DFT results

Co$_2$Ag$_2$AlAs in P3m1, trigonal was studied in PET-OMat-S (machine-learned potential), where its formation energy per atom equals 0.1 eV atom⁻¹.
Within PBE, Al$_3$BSb$_2$As$_2$ in Pmm2, orthorhombic is found to have a G$_{VRH}$ of 36.59 GPa, a VRH-averaged elastic modulus E of 92.32 GPa, an isotropic Poisson ratio (VRH) of 0.262, a Vickers hardness predicted by an empirical model of 5.525 GPa, a longitudinal sound velocity v$_l$ (polycrystalline) of 5.197 km s⁻¹ and a speed of sound (shear waves, polycrystal) of 2.953 km s⁻¹.
Within PBEsol, tantalum carbide in P6$_3$mc, hexagonal (initial space group P63mc, form 1) is found to have a ρ of 11.68 g/cm³, a mean nearest-neighbour distance of 2.069 angstrom, an a-axis lattice constant of 3.407 angstrom, a cell parameter along the c axis of 16.38 angstrom and a shortest interatomic distance involving Ta of 2.060 angstrom. As measured, TaC (face-centred cubic, Fm-3m) has a density of 14.3 g/cm³.
Within PBEsol, Sc$_2$TaNbO$_8$ in P2, monoclinic (+2.4% [100] uniaxial strain, lateral dimensions fixed) is found to have a calculated lowest direct bandgap of 3.569 eV.